1. Hf<sub>2</sub>Ni<sub>3</sub>PdAl<sub>2</sub> (#115): r²SCAN nearest neighbours (Hf–Ni) 2.62 Å, nearest neighbours (Ni–Al) 2.64 Å, nearest neighbours (Pd–Al) 2.67 Å
2. LiTl<sub>4</sub>Ni<sub>4</sub>O<sub>12</sub> (#1): r²SCAN+U nearest neighbours (Li–O) 1.78 Å, nearest neighbours (Ni–O) 1.89 Å, nearest neighbours (Tl–O) 2.19 Å
3. C8H15ClN4O3 (P-1): r²SCAN+rVV10 nearest neighbours (H–O) 0.98 Å, nearest neighbours (H–N) 1.01 Å, nearest neighbours (C–H) 1.08 Å, nearest neighbours (C–O) 1.24 Å, nearest neighbours (C–N) 1.29 Å, nearest neighbours (C–C) 1.38 Å
4. Rb<sub>2</sub>YbNb<sub>2</sub>O<sub>7</sub> (#139): r²SCAN nearest neighbours (Nb–O) 1.85 Å, nearest neighbours (Yb–O) 2.68 Å, nearest neighbours (Rb–O) 2.85 Å
5. rubidium titanium fluoride (RbTiF4) (P4/mbm, tetragonal): r²SCAN+U nearest neighbours (Ti–F) 1.90 Å, nearest neighbours (Rb–F) 3.04 Å
6. SnGeTe<sub>2</sub> (#62): r²SCAN+rVV10 nearest neighbours (Ge–Te) 2.78 Å, nearest neighbours (Sn–Te) 2.94 Å
7. SrEuZnTe3 (Cmcm): r²SCAN+rVV10 nearest neighbours (Zn–Te) 2.64 Å, nearest neighbours (Eu–Te) 3.22 Å, nearest neighbours (Sr–Te) 3.36 Å
8. Mg<sub>3</sub>Au<sub>8</sub> (#12): r²SCAN nearest neighbours (Au–Au) 2.81 Å, nearest neighbours (Mg–Au) 2.85 Å